First-principles data

Compound & System & Method & Remark & ΔEB(Ag 3d) relative to Ag_Cd (q = -1) [eV] & Initial-state Ag 3d binding-energy shift with respect to the Ag_Cd defect with charge -1 [eV] & Final-state component of the Ag 3d CLS (vs. Ag_Cd with q = -1) [eV] \\
\hline
zinc-blende cadmium telluride & H_i–Ag_Cd complex, charge 0, atom: Ag with 1 H at 2.06 Å and 3 Te at 2.72 Å, part of the defect & r2SCAN ΔSCF & such values missed their lab check, which had only other elements & 0.79 & 0.84 & -0.05 \\